{"formula": "tetragonal Na4UO5", "sg": "I4/m", "measured": "formation enthalpy = -2456.6 kJ/mol (298.15 K, weighted average, selected value, solution calorimetry)", "xc": "r2SCAN+rVV10", "formation enthalpy [eV/atom]": -2.55}
{"formula": "rhombohedral Pb2TeI2", "sg": "R-3m", "xc": "DFT-HSE06", "n-type Fermi surface complexity factor Nv*K* from HSE06": 2, "HSE06 electron effective mass along the lightest direction [m0]": 0.13, "HSE06 electron effective mass along the heaviest direction [m0]": 3.01, "minimum vertical separation between the two lowest conduction bands near the CBM (HSE06) [eV]": 1.22, "assured Nv*K* for electrons (HSE06)": 2, "assured DOS mass md* for electrons from HSE06 [m0]": 0.32}
{"formula": "rhombohedral InTaCl3", "sg": "R-3", "xc": "r2SCAN with spin-orbit coupling", "r²SCAN spin-splitting energy ΔE at the VBM [meV]": 0.000, "r2SCAN k-linear spin-splitting coefficient at the VBM [eV Å]": 0.00, "r2SCAN Rashba fraction of the VBM spin texture [%]": 0.00, "conduction-band-edge spin splitting calculated with r²SCAN [meV]": 0.000, "linear spin-splitting coefficient at the conduction band minimum (r2SCAN) [eV Å]": 0.00}
{"formula": "hexagonal SrNi2Ge", "sg": "P63/mmc", "xc": "DFT-PBEsol", "magnetization M [μB/atom]": 0.00}
{"formula": "orthorhombic Cs5RbO", "sg": "Immm", "xc": "r2SCAN+rVV10", "remark": "the magnetic order is undecided", "magnetization M [μB/atom]": 0.01}
{"formula": "orthorhombic ZnI2 (zinc(II) iodide)", "sg": "Ibam", "case": "(010) surface", "xc": "r2SCAN+rVV10", "surface formation energy [J m⁻²]": 0.10}
{"formula": "tetragonal ZnZr2WO8", "sg": "I-42m", "case": "(114) surface", "xc": "DFT-PBEsol", "surface formation energy [J m⁻²]": 0.85}
{"formula": "WMoO6", "sg": "P1", "xc": "r2SCAN+U", "magnetization M [μB/atom]": 0.00}
{"formula": "orthoferrite YFO", "case": "(100) surface", "xc": "r2SCAN+U", "surface formation energy [J m⁻²]": 1.36}
{"formula": "monoclinic Y6N5", "sg": "C2/m", "xc": "DFT-r2SCAN", "formation enthalpy [eV/atom]": -1.77}
{"formula": "hexagonal NaCu3S3", "sg": "P63/mmc", "xc": "r2SCAN+rVV10", "crystal density [g/cc]": 4.31, "E_hull (compound itself excluded from the hull) [meV per atom]": 46, "atomisation energy per atom [eV/atom]": 3.74, "DOS at EF [per eV per atom]": 0.69}
{"formula": "monoclinic Ti2NbO5N", "sg": "P21/c", "xc": "DFT-r2SCAN", "bulk modulus [GPa]": 212}
{"formula": "Bi4Ti3O12", "sg": "Pc", "xc": "DD-RSH-CAM with spin-orbit coupling", "calculated DD-RSH-CAM direct–fundamental gap difference Eg,dir − Eg [eV]": 0.24}
{"formula": "orthorhombic ScHf3N", "sg": "Pmn21", "case": "(001) surface", "xc": "DFT-r2SCAN", "surface formation energy [J m⁻²]": 2.06}
{"formula": "tetragonal FeOsO4", "sg": "I41md", "xc": "r2SCAN+U", "calculated Kane energy EP of the lowest direct interband transition [eV]": 0.00, "calculated absorption onset relative to the band gap [eV]": 0.48, "birefringence value (Δn) at λ = 589 nm": 0.184, "optical constant n at 589 nm": 2.44}
{"formula": "monoclinic Mo3O6F2", "sg": "P2/m", "case": "(10-1) surface", "xc": "DFT-r2SCAN", "surface formation energy [J m⁻²]": 0.47}